First-principles data

ZnIn2SnN4(102) surface (space group I-4, No. 82) / r²SCAN+rVV10 / surface energy: 1.8 J/m2
TlSc3S5 (space group C2/m, No. 12) / HSE06 hybrid DFT / calculated least direct gap: 2.57 eV / calculated band gap with spin-orbit coupling: 2.37 eV